1. Ta$_{2}$Be in No. 140: r²SCAN imaginary part of the interband dielectric function at 3 eV 15, imaginary part of the interband dielectric function at 5 eV 12
2. Y$_{3}$IrZn$_{3}$ in No. 12: r²SCAN imaginary part of the interband dielectric function at 3 eV 9.9, imaginary part of the interband dielectric function at 5 eV 5.3
3. V2Cr2Al in R-3m: r²SCAN imaginary part of the interband dielectric function at 0.5 eV 58, imaginary part of the interband dielectric function at 0.75 eV 46, imaginary part of the interband dielectric function at 1 eV 26, imaginary part of the interband dielectric function at 1.25 eV 12, imaginary part of the interband dielectric function at 1.5 eV 11, imaginary part of the interband dielectric function at 2 eV 28
4. LuCuSb$_{2}$ in No. 129: r²SCAN imaginary part of the interband dielectric function at 0.5 eV 23, imaginary part of the interband dielectric function at 0.75 eV 20, imaginary part of the interband dielectric function at 1 eV 16, imaginary part of the interband dielectric function at 1.25 eV 15, imaginary part of the interband dielectric function at 1.5 eV 16, imaginary part of the interband dielectric function at 2 eV 16